Compound	Case	Method	Remark	Result
hydroxylated α-cristobalite SiO2(101) (single silanols, 4.9 OH/nm²)	Hf atom (in AlCl3HHfO2; bonded to O and 3 Cl, and to O of the surface) of the adsorbed product of the step Al-O-H* + HfCl4 → Al-O-HfCl3* + HCl (earlier: AlMe3 monomer binds at O-H and loses Me as CH4, then H2O replaces the grafted group's Me with OH, releasing CH4 (twice)), coverage 0.61 per nm²	r2SCAN ΔSCF on r2SCAN+rVV10 geometries	not checked against measurements; the product may have lower forms; less sure for a transition metal in a compound	core-level Hf 4f7/2 binding-energy shift (relative to Hf bonded to 4 Cl in gaseous HfCl4) -1.36 eV; initial-state part of the Hf 4f7/2 shift (relative to Hf bonded to 4 Cl in gaseous HfCl4) -0.82 eV; final-state (screening) part of the Hf 4f7/2 shift (relative to Hf bonded to 4 Cl in gaseous HfCl4) -0.54 eV
aminated (001) surface of monoclinic HfO2 with 3.8 bridging NH2 and 3.8 bridging OH groups per nm²	surface Hf atom (bonded to 5 O and N, and to O of the adsorbate; 1.2 Å below the adsorbate-free surface's top heavy atom) beside reacted acetic acid (split into C2H3O2 (on Hf) and H (on N)), coverage 0.95 per nm²	PBEsol ΔSCF on r2SCAN+rVV10 geometries	its lab check passed, but had no case like this; the surface is metastable, as it has a lower form; other products may be lower; less sure for a transition metal in a compound	core-level Hf 4f7/2 binding-energy shift (relative to the substrate's own line) 0.01 eV
Si(100)-(2×1), with one Cl on each dimer atom	Hf atom (bonded to 4 F, and to 2 Cl of the surface) of intact adsorbed HfF4, coverage 0.85 per nm²	PBEsol ΔSCF on r2SCAN+rVV10 geometries	not checked against measurements; at best metastable, as a reacted form is lower; less sure, as electrons probably drifted into a level that the hole pulls down; less sure for a transition metal in a compound	core-level Hf 4f7/2 binding-energy shift (relative to Hf bonded to 4 F in gaseous HfF4) -2.34 eV